Calculated properties

O vacancy with added 2 H near the interface of SiO2 on Si(001) (model 3), at a depth of 5.6 Å in amorphous SiO2 from interface 1 by HISS (remark: one site in one model; includes a wider rearrangement of the stack; the passivant doesn't stay bonded at the defect; its depth differs with its charge; not checked against measurements) -> binding energy of 2 H relative to free atoms (positive = bound), in charge state +2 before and after 3.34 eV
ZrSiO4 in I41/amd, interstitial H, charge 0, spin 1/2, about C1 symmetry, nucleus: H with 1 O at 0.99 Å and 1 Zr at 2.53 Å, part of the defect, 2.53 Å from the atom with the most spin by HSE06 (remark: this charge is never the stable one) -> isotropic ¹H HFCC a_iso 6.47 MHz, ¹H anisotropic hyperfine constant b (A∥ = a + 2b) 4.77 MHz, integrated spin magnetization in the atom's Voronoi volume 0.020 electrons, s-orbital spin population in the atom's PAW sphere 0.001 electrons, PAW-sphere p spin population of the atom 0.001 electrons
monoclinic ZrO2 in P21/c, F on O's site next to Nb on Zr's site, charge 0, spin 1, on the O site with 3 Zr at a mean 2.09 Å, about C1 symmetry, nucleus: O with 2 Zr at 2.04 to 2.07 Å and 1 Nb at 2.13 Å, 2.13 Å from the atom with the most spin by PBEsol on HSE06 geometries -> ¹⁷O A_iso 1.48 MHz, uniaxial hyperfine constant b of the oxygen-17 nucleus (A∥ = a + 2b) -0.87 MHz, eQV_zz/h at the ¹⁷O nucleus 0.61 MHz, integrated spin magnetization in the atom's Voronoi volume 0.034 electrons
gaseous SiMe3(NHSiMe3), name: hexamethyldisilazane (HMDS) by binary-encounter-Bethe (BEB) theory on G0W0 levels//ωB97X-D3(BJ) (remark: this method missed its lab check) -> total electron ionization (EI) cross-section maximum 28.8 Å²
exit-channel complex of the gas-phase VOCl3 + AlI3 → VOCl2I + AlClI2 ligand exchange, 2S+1 = 1 by ωB97M-V//ωB97X-D3(BJ) (remark: not checked against measurements) -> 298 K enthalpy referenced to the isolated reactants -68.5 kJ mol⁻¹
CuAl2 in I4/mcm, Bi on Al's site, rich limits set by the pure elements or spontaneous vacancies, ignoring other compounds by PBEsol on r2SCAN geometries (remark: not checked against measurements) -> solution energy of Bi under Cu-rich conditions, relative to bulk Bi 1.04 eV, solution energy of Bi under Al-rich conditions, relative to bulk Bi 1.30 eV
β-Ga2O3 in C2/m, S_O defect, oxygen site having 3 gallium neighbours, mean distance 1.91 Å, excess of spin-up over spin-down worth 0 μB at charge +4 and 1 μB at charge +3, charge +4 relaxed to a metastable form by r2SCAN (remark: it has rearranged away from the named sites; the same atoms are lower as another defect; one charge is never the lowest (negative U)) -> ΔQ in the one-dimensional configuration coordinate diagram (+4/+3) 5.88 amu^½ Å, largest atom displacement on changing charge state, +4/+3 0.58 angstrom
2H-AlN, W_Al defect, charge +1, spin 1, about C3v symmetry, nucleus: W with 5 N at 1.97 to 2.72 Å, part of the defect and with the most spin by DD-PBE0 on HSE06 geometries (remark: transition-metal guests' couplings missed their lab check; much of the isotropic part may be the PAW potential's error; the PAW potential made test molecules' isotropic parts too large; the orbital term is left out, and may be large; the isotropic part lacks core polarization) -> ¹⁸³W isotropic hyperfine coupling constant -152 MHz
amorphous In2O3 (a-In2O3), O vacancy holding one H (charge -1; with two electrons trapped on metals) by r2SCAN (remark: not checked against measurements; a learned potential made the glass; with the core hole its sign may differ; most sites may ionize in a larger cell; some sites aren't minima in HSE06; some sites include a lasting rearrangement of the glass; most sites are probably less stable than at charge +1) -> 1σ scatter in the initial-state O 1s XPS binding-energy shift among 9 sites, each averaged over the O within 4 Å of the defect, relative to the same atoms without it 0.05 eV
monoclinic HfO2, nearest-neighbor Ba_Hf–C_O pair, charge +1, spin 1/2, on the O site with 3 Hf at a mean 2.08 Å, about C1 symmetry, nucleus: C with 2 O at 1.40 to 1.42 Å and 2 Hf at 2.37 to 2.46 Å, part of the defect and with the most spin by HSE06 (remark: this charge is never the stable one) -> isotropic ¹³C hyperfine coupling constant 109 MHz, anisotropic ¹³C HFC A_aniso (A∥ = A_iso + 2A_aniso) 68.4 MHz, integrated spin magnetization in the atom's Voronoi volume 0.628 electrons, s-orbital spin population in the atom's PAW sphere 0.026 electrons, PAW-sphere p spin population of the atom 0.343 electrons
vapor-phase conversion of ZrCl4 and SiF4 into ZrCl3F and SiClF3 by exchange of ligands by PW6B95-D3(BJ)//ωB97X-D3(BJ) (remark: not checked against measurements; part of the path wasn't followed, so the barrier may be higher) -> enthalpy of activation at 298 K measured from the separated reactants along the singlet path 62.7 kJ mol⁻¹
antipolar orthorhombic (Pbca) Hf0.25Zr0.75O2 with La on 12.5% of the cation sites and compensating vacancies on 3.12% of the O sites, stress-free, one quasi-random Zr21Hf7La4O62 cell by HSE06 on r2SCAN+rVV10 geometries (remark: not checked against measurements; the polar phase is strongly distorted) -> HOMO energy relative to the polar Pca2_1 phase, anion-aligned -0.13 eV, CBM position referenced to the CBM of the polar Pca21 phase, using anion alignment 0.04 eV